DFT results

tetragonal SrMoF$_{6}$ (space group I4/m), -1% uniaxial strain along [110] by MACE-MPA-0 (machine-learned potential) => lowest zone-center optical phonon frequency (negative if imaginary) 16.60 cm-1